Ni$_4$Sn$_5$Ge$_3$ (nickel tin germanide) in P$\bar{4}$3m, #215 by DFT-r2SCAN → ΔE$_f$ -0.09 eV atom⁻¹